Simulation summary

amorphous In-Ga-Zn oxide (In:Ga:Zn = 2:1:1), O atom (bonded to 4 In; 3.26 Å from the defect) at an O vacancy holding two H (charge +2; as one H on metal and a hydroxyl; the missing O was bonded to 1 In, 1 Ga and 1 Zn; nearest metals Ga at 1.8 Å, Zn at 2.1 Å, In at 2.1 Å, Ga at 3.0 Å and Zn at 3.6 Å) / LAK on r2SCAN geometries (remark: such values missed their lab check; a learned potential made the glass; includes a lasting rearrangement of the glass) / ¹⁷O quadrupolar coupling constant C_Q -1.23 MHz
NO overlayer on Ir(211), 1.09 nm² cell / r2SCAN+rVV10//rev-vdW-DF2 / mean adsorption energy (per adsorbate, negative for favorable adsorption) at a surface density of 0.9 nm⁻² -3.02 eV / mean adsorption energy (per adsorbate, negative for favorable adsorption) at a surface density of 3.7 nm⁻² -2.95 eV / mean adsorption energy (per adsorbate, negative for favorable adsorption) at a surface density of 5.5 nm⁻² -2.74 eV / mean adsorption energy (per adsorbate, negative for favorable adsorption) at a surface density of 7.3 nm⁻² -2.55 eV / mean adsorption energy (per adsorbate, negative for favorable adsorption) at a surface density of 9.1 nm⁻² -2.47 eV / mean adsorption energy (per adsorbate, negative for favorable adsorption) at a surface density of 11.0 nm⁻² -2.35 eV
bare m-HfO2(001) surface, ordered monolayer of the carboxylic acid C3H6O2 (R-COOH → RCOO* + H*, R = ethyl, H* on a surface anion), 3.79 molecules per nm², 1 per cell / rev-vdW-DF2 (remark: this kind of calculation missed its lab check; such changes were mostly too negative; includes a rearrangement of the surface) / vacuum level shift ΔE_vac on coating, excluding band bending -1.95 eV
bare α-Al2O3(0001), Si atom (bonded to 2 C and 2 N) of intact adsorbed SiMe2(NMe2)2, coverage 0.73 per nm² / HSE06 ΔSCF on r2SCAN+rVV10 geometries (remark: its lab check passed, but had no case like this; at best metastable, as a reacted form is lower) / Si 2p3/2 core-level binding energy (CLBE, from the surface's pre-adsorption vacuum level, aligned to one measured peak) 107.54 eV
ZB InP, point defect v_P, charge +2, spin 1/2, about C3v symmetry, nucleus: In with 4 P at 2.55 to 2.59 Å, 3.98 Å from the atom with the most spin, mean of 6 alike / PBEsol on HSE06 geometries (remark: this charge is never the stable one; the isotropic part lacks core polarization) / isotropic hyperfine coupling constant a_iso for ¹¹⁵In 35.0 MHz / axial component of the ¹¹⁵In hyperfine tensor, (A∥ − a_iso)/2 1.99 MHz
rearranged form of amorphous SiO2 with OH, recoil ejection of O from the surface, kick along the outward normal to the O atom, which has 2 O-Si bonds to the surface and lies 1.59 Å below the highest atom, 1.45 nm² cell at 0 K / r2SCAN+rVV10 on r2SCAN geometries (remark: not checked against measurements; a learned potential made the glass) / rigid dissociation energy for loss of neutral O (no atoms relaxed) 9.37 eV
Cu_ad on Al/Cu-terminated C2/m-CuAl(20-1), top atoms shifted to the lowest form found in the cut's own cell, cell with β = 125° / DFT-r2SCAN (remark: not checked against measurements; this form of the face wouldn't be stable in equilibrium) / effective formation energy for the stoichiometric composition of the bulk at 300 °C, relative to that bulk 0.76 eV
gas-phase ion-pair formation e⁻ + Si(nPr)F3 → Si(nPr)F2⁺ + F⁻ + e⁻ / PBE0-D3(BJ)//ωB97X-D3(BJ) (remark: not checked against measurements) / thermodynamic threshold energy at 0 K 10.73 eV
As in place of one N atom 4.3 Å below the TiN(100) surface / BEEF-vdW on rescaled rev-vdW-DF2 geometries (remark: the same calculation in rev-vdW-DF2 missed its lab check on pure metals; run without spin, though it may be magnetic) / substitution energy (As taken from gaseous AsH3 minus 3/2 H2, N returned to gaseous NH3 minus 3/2 H2) 4.55 eV
MoCl4 + N2H4 → Mo(NH2)2Cl4 (gas phase, oxidative addition) / PBE0-D3(BJ)//ωB97X-D3(BJ) (remark: the same calculation in ωB97M-V missed its lab check on activation energies) / enthalpy of the transition state at 298 K relative to the separated reactants for step 2 of 2 on the triplet pathway 43.8 kJ mol⁻¹
gaseous AgCl(PMe3), name: chloro(trimethylphosphine)silver / r2SCAN-D4//ωB97X-D3(BJ) (remark: not checked against measurements; the ion is at best metastable) / VDE of the anion 0.97 eV
amorphous indium-gallium oxide (3:1 In:Ga), O atom (bonded to 2 In and 1 Ga; 3.30 Å from the defect) at an O vacancy (charge +2; the missing O was bonded to 2 In and 1 Ga; nearest metals In at 2.5 Å, In at 2.6 Å, Ga at 2.9 Å, Ga at 3.1 Å and In at 3.5 Å) / DFT-r2SCAN (remark: such values missed their lab check; a learned potential made the glass) / ¹⁷O quadrupolar coupling constant C_Q 3.50 MHz / EFG asymmetry parameter η 0.19
reaction Ru(dmbd)(CO)3(g) + 3 O2(g) → Ru(s) + 9 CO(g) + 5 H2(g), dmbd: 2,3-dimethylbutadiene / optB88-vdW//rev-vdW-DF2 (remark: this method missed its lab check, putting depositions too far uphill) / electronic reaction energy ΔEr -1.49 eV / ΔG at 200 °C with each gas at 1 bar -9.60 eV / ΔG at 300 °C with each gas at 1 bar -11.00 eV / ΔG at 400 °C with each gas at 1 bar -12.41 eV
reaction Mo(PhEt)2* + O* → Mo(cyclo[C(CHCH3)CHCHCHCHCH])(PhEt)* + OH* on Mo(110) precovered with 4.6 O per nm², 1.75 nm² cell, PhEt: ethylbenzene / optB88-vdW//rev-vdW-DF2 (remark: the same calculation in rev-vdW-DF2 missed its lab check on clean surfaces' barriers) / energy barrier measured from the isolated adsorbed reactants 1.70 eV
gaseous Cr(PF3)3, name: tris(trifluorophosphine)chromium / B2GP-PLYP-D3(BJ)//ωB97X-D3(BJ) (remark: a ground state's spin is unsure) / electronic energy of the S = 0 state relative to the S = 2 state -0.83 eV
reaction Ni(Me-amd)2* → Ni(Me-amd)* + Me-amd* on Si-terminated NiSi2(111), Me-amd: N,N'-dimethylacetamidinate / harmonic transition-state theory on rev-vdW-DF2 (remark: this method missed its lab check on barriers) / lg(k_fwd/s⁻¹) at 200 °C 7.9 / lg(k_fwd/s⁻¹) at 300 °C 8.8 / lg(k_fwd/s⁻¹) at 400 °C 9.5 / log10 kb (s⁻¹ per site, unit coverages) at 300 °C 0.1 / base-10 logarithm of the reactive sticking coefficient at 300 °C 0.0